Crystal & System & Theory & Remark & Result \\
\hline
Te-doped BP (F-43m, 6.25% of P sites substituted, 2.7×10²¹ cm⁻³) & periodic dopants in charge state q = 0, undoped lattice parameters from r2SCAN, w/o SOC & TASK on r²SCAN geometries & the same calculation in HSE06 missed its lab check & optical effective mass for the same electron doping modeled by a rigid Fermi-level shift in the undoped host 0.418 m_e; unscreened plasma frequency ħω_p (rigid-band model of the undoped host, same electron density) 2.97 eV \\
GaP:Cd (F-43m, N_Cd = 7.7×10²⁰ cm⁻³, 3.12% of Ga sites) & periodic dopants in charge state q = 0, undoped lattice parameters from r2SCAN, w/o SOC & r²SCAN & the same calculation in HSE06 missed its lab check & rigid-band optical mass of the undoped host at the same hole density 0.456 m_e; rigid-band unscreened plasma energy of the pristine host at equal hole density 1.53 eV \\
cubic BN (F-43m) with Sn on 1.56% of the B sites (1.3×10²¹ cm⁻³) & periodic array of neutral dopants, at the undoped r2SCAN lattice, no spin-orbit coupling & HSE06 on r²SCAN geometries & this method missed its lab check & optical effective mass for the same electron doping modeled by a rigid Fermi-level shift in the undoped host 0.407 m_e; unscreened plasma frequency ħω_p (rigid-band model of the undoped host, same electron density) 2.12 eV \\
Se-site-doped 2H-MoSe$_2$ (P63/mmc) with an atomic ratio I/(Se + I) of 2.08% (6.7×10²⁰ cm⁻³) & layered bulk, periodic dopants (q = 0), undoped r2SCAN+rVV10 cell, w/o SOC & r²SCAN on r²SCAN+rVV10 geometries & the same calculation in HSE06 missed its lab check & optical effective mass for the same electron doping modeled by a rigid Fermi-level shift in the undoped host 0.677 m_e; unscreened plasma frequency ħω_p (rigid-band model of the undoped host, same electron density) 1.17 eV \\